DFT results

compound, space group, method, remark, magnetization M [μB per atom]
Ni(C2H3N)2Br2·4H2O, "P21/c, monoclinic", r2SCAN+rVV10, the magnetic order is undecided, 0.07